A (0001) slab of tungsten molybdenum selenide (W₂MoSe₆) [P3m1] (Se-terminated, with W, Se and Se beneath, from the bulk band edges) was studied in HSE06, where its E_vac − E_VBM equals 5.3 eV. Within HSE06, a (112̄0) slab of zinc manganese sulfide (ZnMnS₂) [P3m1] (ZnMnS₂-terminated, with ZnMnS₂ beneath, from the bulk band edges) is found to have an E_vac − E_VBM of 6.7 eV.